Simulation summary

With HISS, we obtain for MoPt₂ (space group Immm) a frequency of the lowest Γ-point optical mode (negative values denote imaginary frequencies) of 116.3 cm^-1.

With DFT-r2SCAN, we obtain for Y₂Ni₆B (space group Fm3̄m) a ΔEf of -0.36 eV per atom.